DFT results

* wurtzite AlN (space group P63mc), vacancy of N next to interstitial H, charge +2, atom: Al with 3 N at 1.83 to 1.84 Å, 2.0 Å from the defect: r2SCAN ΔSCF (remark: such values missed their lab check, which had only other elements; the H fills the vacancy) core-level Al 2p binding-energy shift (relative to the perfect crystal) 1.62 eV, initial-state part of the Al 2p shift (relative to the perfect crystal) 1.69 eV, final-state (screening) part of the Al 2p shift (relative to the perfect crystal) -0.07 eV
* antiparallel bilayer HfSe<sub>2</sub> halfway between the AbC AcB and AbC BaC stackings, sites labeled bottom to top, uppercase for anions, external vertical electric field D/ε0, upward taken as positive, frozen geometry: DFT (LDA) (remark: not checked against measurements; rough where the gap nearly closes) energy relative to AbC AcB stacking at -2 V/nm 10.76 meV per unit cell, energy relative to AbC AcB stacking at -1 V/nm 11.51 meV per unit cell, energy relative to AbC AcB stacking at -0.4 V/nm 11.96 meV per unit cell, energy relative to AbC AcB stacking at 0 V/nm 12.25 meV per unit cell, energy relative to AbC AcB stacking at 0.4 V/nm 12.53 meV per unit cell, energy relative to AbC AcB stacking at 1 V/nm 12.94 meV per unit cell
* wurtzite GaN (space group P6<sub>3</sub>mc), N self-interstitial next to Si incorporated on the Ga sublattice, charge 0, Cs symmetry, local vibrational mode: the 2nd highest of 11: HSE06 at r2SCAN's lattice harmonic wavenumber 971 cm-1
* amorphous indium-zinc oxide (1:3 In:Zn), O atom (bonded to 1 In and 4 Zn; 3.32 Å from the defect) at an O vacancy holding one H (charge +1; as H on metal; the missing O was bonded to 1 In and 3 Zn; nearest metals Zn at 1.9 Å, Zn at 2.0 Å, In at 2.3 Å, Zn at 2.4 Å and Zn at 3.1 Å): LAK on r2SCAN geometries (remark: such values missed their lab check; a learned potential made the glass) quadrupole coupling C_Q of ¹⁷O 2.32 MHz